1. Sn-substituted perovskite SrTiO<sub>3</sub> (7 Sn on Ti sites per 8 formula units), one SQS supercell relaxed to zero stress, P-1 symmetry: r²SCAN+rVV10 (remark: not checked against measurements) proportion of the valence band edge derived from oxygen states 0.96, fractional contribution of oxygen to the conduction band edge 0.48, fractional contribution of tin to the conduction band edge 0.45